rev-vdW-DF2//r2SCAN+rVV10 gives the reaction [C4H12NSi]* + RuCpEt(CO)2 → [C4H12NSi]Ru(C5H5)Et(CO)* + CO (RuCpEt(CO)2 = dicarbonyl(cyclopentadienyl)(ethyl)ruthenium) at a full inhibitor layer of bis(dimethylamino)dimethylsilane (bound by SiMe2(NMe2)2 + H* → SiC4H12N* + C2H7N; 0.7 per nm²) on methylated amorphous SiO2 (a model of SiOCH), with 2.8 Si-CH3 and 1.4 OH per nm² (1.45 nm² cell) (remark: not checked against measurements; from a constrained structure, not a true saddle; one patch of a glass that a learned potential made; the slab may have a lower form) a transition-state energy (relative to the separated reactants) of 1.90 eV and an activation barrier (from the adsorbed state) of 2.49 eV.
r2SCAN+rVV10 gives the reaction MoCl5 → MoCl4* + Cl* at a full inhibitor layer of acetic acid (bound by AcOH → C2H3O2* + ½ H2; 7.6 per nm²) on bare Ru(0001) (1.57 nm² cell) (remark: not checked against measurements; the inhibitors move aside, over an unknown barrier) a transition-state energy (relative to the separated reactants) of 0.56 eV and a shift of the transition-state energy by the inhibitor (inhibited less uninhibited surface, each at its best site) of 6.38 eV.